{"compound": "tetragonal AlCo2Ta", "space_group": "P4/mmm", "method": "DFT-LDA", "formation energy from the elements [eV atom⁻¹]": -0.48}
{"compound": "matlockite-type BaFCl", "method": "PET-OMAD-S (machine-learned potential)", "remark": "without LO-TO splitting", "maximum zone-center phonon frequency (no LO-TO splitting) [1/cm]": 276}